{"compound": "orthorhombic La4N2S3", "space_group": "Pnnm", "method": "MACE-MPA-0+D3(BJ) (machine-learned potential)", "remark": "doubtful: it relaxed to a cell whose proportions differ from the given one's by over 8%", "energy of formation [eV/atom]": -2.09}